Computed values

Formula & Symmetry & Case & Theory & Remark & Result \\
\hline
hexagonal wurtzite Al0.67Sc0.33N(0001) slab between the V-terminated (111) surfaces of two VN electrodes shorted together & - & monodomain layer 8 cation planes thick, lower-fraction cation ordered into zigzag chains, abrupt junctions, B1-phase VN strained to be commensurate with the layer, plane index rising toward the interface P points to & r2SCAN+rVV10 & not checked against measurements; an electrode reconstructed & g(E_F) for cation layer 1 0.043 per eV per cation; g(E_F) for cation layer 2 0.0044 per eV per cation; g(E_F) for cation layer 3 0.00046 per eV per cation; g(E_F) for cation layer 4 8.8e-05 per eV per cation; g(E_F) for cation layer 5 0.00021 per eV per cation; g(E_F) for cation layer 6 0.0013 per eV per cation \\
freestanding ZrO2 membrane with (001) faces and 6 cation layers, derived from the polar oIII polymorph (Pca2_1) & - & polar c axis, 2 NH3 adsorbed on each surface per 27 Å² cell, surfaces labeled by the as-cut polarization & r2SCAN+rVV10 & not checked against measurements; the film left that phase as it relaxed, and what it became depends on the search & slab energy in excess of the bulk crystal and free NH3 at 0 K, divided by the total area of both surfaces 0.652 J m-2; relative energy ΔE taking the bulk m-phase (P21/c) and isolated NH3 at 0 K as zero 215.7 meV per cation \\
transfer of one CH3C(CH2)CH3 ligand from adsorbed Sc(CH3C(CH2)CH3)Br2 onto the Al/Sc-terminated Al3Sc(111) surface to leave adsorbed ScBr2 & - & - & RPBE//rev-vdW-DF2 & this method puts whole depositions too far uphill & ΔE_rxn (species adsorbed separately) 0.31 eV \\
clean W(110) vs. a-Si3N4 bearing 4.3 NH2/nm² and 4.3 NH/nm² & - & initial uptake of tetrakis(ethylmethylamido)hafnium after the inhibitor aniline (100 Pa; a full layer wherever it stays), partial pressure of the precursor: 10 Pa & transition-state theory on r2SCAN+rVV10 (no better than guessing on published processes) & this method missed its lab check on sticking probabilities; first steps on ideal surfaces, not a film's selectivity; one patch of a glass that a learned potential made; the slab has a lower form; this approach missed its lab check on selectivity; uptake on W(110) is rough & log10 of the uptake selectivity for W(110) over Si3N4 (ratio of rates) at 150 °C -1.8; log10 of the uptake selectivity for W(110) over Si3N4 (ratio of rates) at 250 °C -2.1; log10 of the uptake selectivity for W(110) over Si3N4 (ratio of rates) at 350 °C -2.2 \\
dissociation of adsorbed Al(CH3)I2 into Al(CH3)I* and I* on Al-terminated Al3Ti(110) & - & - & optB88-vdW//rev-vdW-DF2 & the same calculation in rev-vdW-DF2 missed its lab check; the top lies below the separated reactants or products & energy barrier for the surface reaction from the adsorbed initial state 0.03 eV; transition-state energy referenced to the vapour-phase reactant -1.96 eV \\
amorphous indium gallium zinc oxide with an atomic ratio of In:Ga:Zn = 2:1:1 & - & O atom (bonded to 2 In and 1 Zn at 1.83 to 2.17 Å), non-defective cell, melt-quench realization 1 & LAK on r2SCAN geometries & such values missed their lab check; a learned potential made the glass & NQCC C_Q for ¹⁷O 4.44 MHz \\
gaseous AlMe2(vinyl) & - & name: dimethyl(vinyl)aluminium & B2GP-PLYP-D3(BJ)//ωB97X-D3(BJ) & not checked against measurements; the ion is at best metastable & EA_adiab -0.02 eV; vertical detachment energy (VDE) of the anion 0.67 eV \\
gas-phase reaction GeMe(NMe2)3 → Ge(NMe2)3 + Me & - & - & CCSD(T)//PBE0-D3(BJ) & - & BDE_298 323.7 kJ mol⁻¹ \\
amorphous InGaZnO4 (cooled at 3 K/ps) & - & O atom (neighbours Ga at 1.88 Å (which has 4 O), Ga at 1.94 Å (4 O), Zn at 2.18 Å (4 O), In at 2.31 Å (5 O); 2.68 Å from the defect) at an O vacancy (charge +2; the missing O was bonded to 1 In, 2 Ga and 1 Zn; nearest metals In at 2.2 Å, Zn at 2.4 Å, Ga at 2.5 Å, Ga at 2.8 Å and In at 3.1 Å), 1 eV broadening, energy scale calibrated to ZnO's measured peak & LAK with a full core hole on r2SCAN geometries & such values missed their lab check; a learned potential made the glass & O K-edge absorption onset at a cross section of 0.25 Mb 532.33 eV; center of mass of the O K-edge XAS spectrum between 528 and 548 eV 538.57 eV; photon energy of the 1st of 3 absorption maxima at the oxygen K edge 534.5 eV; E_peak (O K-edge XAS, 2nd of 3 peaks) 538.4 eV; energy of the 3rd of 3 peaks in the O K-edge XAS spectrum 543.2 eV \\
ruthenium aluminide (RuAl) & Pm-3m & V_Ru–N complex, N adjacent to 2 Al and 3 Ru, including the cost of creating the Ru vacancy, relative to gas-phase N2 and pure ruthenium & r²SCAN & not checked against measurements & solution energy without ZPE correction 1.91 eV; ZPE-corrected solution energy 1.95 eV \\
(0001) face of 4H-SiC with one hydrogen atom bonded to every surface silicon atom & - & etch step (*C)3SiH + F2(g) → (*C)2SiHF + *CF (F2 breaking the Si-C back bond), cell area 0.98 nm² & RPBE//r2SCAN+rVV10 & not checked against measurements; a ligand bridges two atoms, which the equation doesn't show; on the hexagonally stacked one of this polytype's two terraces & E(product) − E(separated reactants) -0.99 eV \\
reaction Ru(CH2CHCHCH2)(PhEt)(g) + 8 H2(g) → Ru(s) + 4 C2H4(g) + 4 CH4(g) & - & PhEt: ethylbenzene & ωB97M-V with measured sublimation enthalpies & this method missed its lab check & ΔH_r at 298 K -3.71 eV \\